Computed values

crystal  space group  theory  average distance from the P site to the atoms in its nearest-neighbour shell [Å]
monoclinic La2C2P4ClF  Pm  r2SCAN  1.637